- rhombohedral FeRh₄Si₂ in R3̄m, (011̄5)-oriented surface: r²SCAN surface energy 2.00 J/m²
- orthorhombic TaW₂B₄ in Immm, (112)-oriented surface: r²SCAN surface energy 2.12 J/m²
- cubic lanthanum titanium trioxide, (110)-oriented surface: r2SCAN+rVV10 surface energy 1.43 J/m²
- MnAl2O4 spinel in Fd-3m, (100) surface: r2SCAN+U (remark: may be polar) surface energy 1.95 J/m²
- monoclinic Na₂Zn₂S₃ in P2₁/c, (113̄)-oriented surface: r²SCAN surface energy 0.39 J/m²
- MgGa(HPO4)(PO4)·2H2O in P21, (001) surface: r2SCAN+rVV10 surface energy 0.79 J/m²
- tetragonal NdRh₂P₂ in P4/nmm, (111)-oriented surface: r²SCAN surface energy 1.16 J/m²
- trigonal Tm₃N₂ in P3̄m1, (0001)-oriented surface: r2SCAN+rVV10 surface energy 1.46 J/m²
- monoclinic TaPt₃ in P2₁/m, (201)-oriented surface: r²SCAN surface energy 2.24 J/m²
- Lu2Ir3B6 in Cmmm, (041) surface: r²SCAN surface energy 2.28 J/m²
- tetragonal CaSb₂Se₂F₄ in I4/mmm, (114)-oriented surface: r²SCAN (remark: perhaps lowered by a distortion) surface energy 0.20 J/m²
- ZrNi3Si2 in C2/m, (401) surface, no spin: r²SCAN surface energy 2.17 J/m²
- orthorhombic ordered Hf₀.₈₇₅Ti₀.₁₂₅SnO₄ in Fmmm, (211)-oriented surface: r²SCAN surface energy 1.62 J/m²
- hexagonal Th₅RuSb₃ in P6₃/mcm, (112̄0)-oriented surface: r2SCAN+rVV10 surface energy 1.20 J/m²
- half-Heusler LiMgSb in F4̄3m, (331)-oriented surface: r2SCAN+rVV10 surface energy 0.65 J/m²
- C15 HfW₂ in Fd3̄m, (110)-oriented surface: r²SCAN surface energy 3.35 J/m²
- orthorhombic V₂FeGe in Ama2, (122)-oriented surface: r²SCAN surface energy 2.24 J/m²
- orthorhombic perovskite lanthanum indate, (100)-oriented surface: r²SCAN surface energy 1.16 J/m²
- monoclinic Al₇BN₈ in Cm, (010)-oriented surface: r²SCAN surface energy 2.74 J/m²
- tetragonal HgInGaS₄ in I4̄, (102)-oriented surface: r2SCAN+rVV10 surface energy 0.63 J/m²
- Hg8Cd3WTe12 in P1, (110) surface: r2SCAN+rVV10 surface energy 0.25 J/m²
- L21 Ni₂ZrGa, (311)-oriented surface, no spin: GGA-PBEsol surface energy 2.08 J/m²
- KTP-type KSnO(AsO₄), (011)-oriented surface: r²SCAN surface energy 0.85 J/m²
- Nb6AuSb in Pm-3, (201) surface: r²SCAN surface energy 2.06 J/m²